Simulation summary

With r2SCAN+rVV10, we obtain for Sn2H2Cl4 [P21/c] a calculated smallest direct gap of 3.678 eV.
Calculations on tetragonal ordered Zr0.75Ti0.25O2 [I-42m] (+1.6% (001) biaxial strain) with mBJ (remark: doubtful) yield an electron effective mass of 3.01 m_e.
Calculations on trigonal ordered MgS0.25Te0.75 [P3m1] with DFT-PBEsol yield a lowest optical phonon at the zone centre (negative if imaginary) of 28.36 cm⁻¹.
With MACE-MPA-0 (machine-learned potential), we obtain for rhombohedral Pb3Sn2SSe4 [R3m] (-4.5% (0001) biaxial strain) a volume of 27 Å³/atom.
Calculations on Sc5Ni [C2/m] (at 4 GPa) with PET-OMat-S (machine-learned potential) yield a volume of 20 Å³/atom.
Calculations on monoclinic C18H8N4O2 [C2/m] (uniaxial [100] strain of -2%) with r2SCAN+D3(BJ) yield an energy relative to the unstrained cell of 0.142 meV/atom and a uniaxial stress, positive in tension of -0.220 GPa.
Calculations on tetragonal Ti4O5 [I4/m] (uniaxial [001] strain of +1%) with DFT-r2SCAN yield a lattice constant a of 6.583 Å, a lattice constant c of 4.185 Å, a density of 4.971 g/cm³, a mean distance to the nearest neighbour of 2.032 Å, a shortest distance from O to its first shell of neighbours of 2.001 Å and a longest distance from O to its first shell of neighbours of 2.128 Å. When unstrained TiO1.25 (I4/m) is measured, a = 6.594 Å (ordered tetragonal superstructure, long annealed at 700 and 400 C).
With optB86b-vdW, we obtain for cubic Sr2TiRuO6 [Fm-3m] a density of states within about 0.2 eV of the Fermi level of 0.293 states/eV per atom, a spin polarisation near the Fermi level of -50.20 % and a largest spin moment on one atom of 1.343 μB.
Calculations on tetragonal ordered Ta3W0.5Mo0.5 [I4/mmm] (+1% (110) biaxial strain) with TM yield a density of states within about 0.2 eV of the Fermi level of 1.111 states/eV per atom.
Calculations on monoclinic Cs4NiPtSe4 [Cm] with DFT-HSE06 yield a calculated band gap of 2.1 eV.
With DFT (LDA), we obtain for NbV4Rh5 [P4/mmm] a density of states within about 0.2 eV of the Fermi level of 1.087 states/eV per atom.
Calculations on trigonal Ba2PbS3 [P-3m1] (cell parameters taken from Ba2CaS3) with DFT-PBEsol yield an elastic constant C33 of 84.78 GPa, an elastic constant C44 of 45.75 GPa, a Poisson's ratio (Hill average) of 0.301, a longitudinal speed of sound in a polycrystal of 4.168 km/s, a transverse speed of sound in a polycrystal of 2.223 km/s and an elastic Debye temperature of 242.3 K.
With DFT-PBEsol, we obtain for monoclinic NaMg2AlSeS3 [Cm] ((010) plane strained biaxially by +2%, remaining dimensions unchanged) an energy relative to the unstrained cell of 5.101 meV/atom and a mean in-plane stress, positive in tension of 1.824 GPa.
Calculations on rhombohedral Ba2TlSbO6 [R-3] with AM05 yield a hole mass (harmonic mean over directions) of 1.775 m_e.
With PET-OMAD-S (machine-learned potential), we obtain for tetragonal Y4IrTe3 [I4/mmm] a highest zone-centre vibration of the computed cell of 200.8 cm⁻¹ and an energy relative to the Cmmm order of 148.9 meV/atom.
Calculations on monoclinic ordered Y3Sc0.5Ga0.5N4 [P2/m] with DFT-r2SCAN yield a hole mass (harmonic mean over directions) of 0.421 m_e and a median energy of the optical transitions of 5.041 eV.
Calculations on elpasolite Cs2NaYBr6 (+1.6% (001) biaxial strain) with DFT-PBEsol yield an electron effective mass of 1.27 m_e.
With DFT-HSE06, we obtain for triclinic AlAsSSe3 [P1] (uniaxial [010] strain of +0.8%) a longest distance from As to its first shell of neighbours of 2.332 Å and a mean transverse strain of -0.151 %.
Calculations on rhombohedral Ta3Ti5 [R32] with DFT-r2SCAN yield a formation energy of 0.1 eV/atom.
Calculations on ScGaN2 [R-3m] with evGW0@r2SCAN yield a calculated band gap of 2.7 eV.
Calculations on CsSbTe2 [R3m] (+1.2% shear strain between [0001] and [11-20]) with DFT-r2SCAN yield a calculated band gap of 0.9 eV.
With DFT-PBEsol, we obtain for tetragonal TiCoCu [I4mm] (+0.8% (001) biaxial strain) a density of states within about 0.2 eV of the Fermi level of 0.794 states/eV per atom, a mean Fermi velocity of 2.055 10⁵ m/s, a spin polarisation near the Fermi level of -12.71 %, a largest spin moment on one atom of 0.472 μB, an energy relative to the unstrained cell of 1.068 meV/atom and a mean in-plane stress, positive in tension of 1.959 GPa.
Calculations on triclinic C5H6N2Se4 [P-1] (at a pressure of 6 GPa) with DFT (LDA) yield a calculated band gap of 0.0 eV.
With DFT-r2SCAN, we obtain for orthorhombic Ti3VO8 [Immm] a lattice constant a of 5.922 Å, a lattice constant b of 6.443 Å, a lattice constant c of 6.475 Å, a density of 4.336 g/cm³, a mean distance to the nearest neighbour of 1.936 Å and a shortest distance from O to its first shell of neighbours of 1.916 Å.
Calculations on tetragonal Mn2Fe5Co [P4mm] with MEAM (force field) yield a volume of 12 Å³/atom.
With PET-OMat-S (machine-learned potential), we obtain for Sc2PBi [P63/mmc] a lowest optical phonon at the zone centre (negative if imaginary) of 50.22 cm⁻¹.
With DD-r2SCANH, we obtain for tetragonal ordered Sr0.5Ca0.5ZnCl4 [I-4] a calculated smallest direct gap of 7.526 eV and a median energy of the optical transitions of 12.58 eV.
Calculations on Mo6Co7 [R-3m] with optB88-vdW (remark: doubtful: it includes the strain energy of another functional's geometry) yield a formation energy of 0.0 eV/atom.
Calculations on Co8BC3 [C2/m] (spins alternating (001) planes) with DFT-PBEsol yield a volume of 9 Å³/atom.
Calculations on monoclinic CaZnAs [C2/m] with HISS yield a calculated smallest direct gap of 1.367 eV and a hole mass (harmonic mean over directions) of 0.524 m_e.
With PBE0@PBE, we obtain for tetragonal RbLiSe [P4/nmm] (ε = +2.4% along [100], all other strain components zero) a calculated band gap of 4.0 eV.
With DFT-r2SCAN, we obtain for rhombohedral SnB2ZrO6 [R-3] a volume of 12 Å³/atom.